## adsorbate-free Ti(0001), reaction Ti(NMe2)4 → Ti(NMe2)3* + NMe2* (dissociative adsorption), 1.19 nm² cell
r²SCAN+rVV10 results
remark: r2SCAN+rVV10's magnetism here may be an artefact; the saddle covers only a later part of the step
zero-point correction to the transition-state energy (relative to the separated reactants): -0.07 eV

## a-SiCN:H with 21 at.% H (modeled as Si46N32C26H28), reaction Si-H + H2 → Si-H + H2 of one molecule with one Si-H bond, at one 1.46 Å bond picked for a low product, with the attacked Si bonded to 1 H, 2 N and 1 C, and the leaving H to 1 Si
r²SCAN+rVV10 results
remark: the glass is a bond-switching model; other bonds change too; this glass's gap and easiest reactions may be those of defects
zero-point correction to the transition-state energy (relative to the free gas and the empty glass): 0.10 eV